According to PBEsol, Cu<sub>7</sub>AuIn (Imm2, no. 44) has a V/N of 13 Å³ per atom.